Zr5Hf3N8 (R-3m), C incorporated on the N sublattice (CN) (next to 3 Hf and 3 Zr), 1 of 16 replaced
functional: HSE06
substitution energy: 1.11 eV

Ti2Ge (I4/mmm), Sn incorporated on the Ge sublattice (SnGe), 1 of 10 replaced
functional: LDA
remark: doubtful: it includes the strain energy of another functional's geometry
substitution energy: 1.15 eV

D0c AlPt3, Na incorporated on the Al sublattice (NaAl), 1 of 8 replaced
functional: PET-OMat-S (machine-learned potential)
substitution energy: 2.58 eV

MgY3Zn4 (R-3m), In substituting for Mg, 1 in 4
functional: PET-OMat-S (machine-learned potential)
substitution energy: -0.08 eV

AlAgNiTa (F-43m), Mn incorporated on the Ni sublattice (MnNi), 1 of 8 replaced
functional: MACE-MPA-0 (machine-learned potential)
substitution energy: 0.43 eV

Sn2SSe2Te (C2/m), Sb incorporated on the Te sublattice (SbTe), 1 of 4 replaced
functional: HSE06
remark: doubtful: it includes the strain energy of another functional's geometry
substitution energy: 1.39 eV

Zr2Al4C5 (C2/m), Pb incorporated on the Al sublattice (PbAl) (site 1 of 2), 1 of 12 replaced
functional: PBEsol
remark: doubtful: it relaxed to a cell whose proportions differ from the given one's by over 8%
substitution energy: 3.71 eV

CoFe7B4 (Amm2), Cu incorporated on the Fe sublattice (CuFe) (site 2 of 5), 1 of 21 replaced
functional: BEEF-vdW
remark: doubtful: it includes the strain energy of another functional's geometry
substitution energy: 1.05 eV

TlMnAlF6 (P312), S substituting for F, 1 in 18
functional: r2SCAN+rVV10
substitution energy: 4.23 eV

MoW3S3Te5 (P1), P incorporated on the S sublattice (PS) (site 3 of 3), 1 of 6 replaced
functional: r2SCAN+rVV10+SOC
remark: doubtful: it includes the strain energy of another functional's geometry
substitution energy: 1.37 eV

B2 ruthenium aluminide (Pm-3m), Pb incorporated on the Ru sublattice (PbRu), 1 of 16 replaced
functional: optB88-vdW
remark: doubtful: it includes the strain energy of another functional's geometry
substitution energy: 2.43 eV

Zr3O (R-3c), Nb substituting for Zr, 1 in 24
functional: PET-OMAD-S (machine-learned potential)
substitution energy: 0.80 eV

WYC2 (Pnma), S incorporated on the C sublattice (SC) (next to 2 W), 1 of 16 replaced
functional: r2SCAN
substitution energy: -0.99 eV

AlCr3Nb2 (R-3m), Sn incorporated on the Al sublattice (SnAl), 1 of 4 replaced
functional: HSE06
substitution energy: 1.12 eV

BiTaO4 (bismuth tantalate) (Pnc2), Sb incorporated on the Bi sublattice (SbBi), 1 of 4 replaced
functional: PBEsol
substitution energy: 0.26 eV

SrAu2Zn2 (Cmme), Ga substituting for Zn (4-fold site), 1 in 12
functional: WC
remark: doubtful: it includes the strain energy of another functional's geometry
substitution energy: -0.37 eV

Bi3Mg4Cs (P4/mmm), In incorporated on the Mg sublattice (InMg), 1 of 16 replaced
functional: r2SCAN
remark: doubtful: the k-mesh, or the interpolation on it, may be too coarse
substitution energy: 1.03 eV

Sr4IrO6 (R-3c), Se substituting for O, 1 in 24
functional: r2SCAN
substitution energy: 3.09 eV

Al10Cu4Ru (I4/mmm), Sn incorporated on the Al sublattice (SnAl) (site 1 of 3), 1 of 20 replaced
functional: PBEsol
substitution energy: 0.40 eV

Heusler Co2MnSi, Li incorporated on the Co sublattice (LiCo), 1 of 16 replaced
functional: r2SCAN
substitution energy: 1.19 eV

ZrAu3Al2 (P63/mmc), Pt substituting for Au (11-fold site), 1 in 18
functional: MACE-MPA-0 (machine-learned potential)
substitution energy: -1.19 eV

AlLaLi2O4 (I-42m), Cd incorporated on the Li sublattice (CdLi), 1 of 8 replaced
functional: HSE06
substitution energy: 4.98 eV

Nb4C2SiGe (P-6m2), O incorporated on the C sublattice (OC), 1 of 8 replaced
functional: r2SCAN
substitution energy: -1.30 eV

NbWAl10 (P312), Hg substituting for Al (site 2 of 5), 1 in 40
functional: BLYP
remark: doubtful: it includes the strain energy of another functional's geometry
substitution energy: 0.81 eV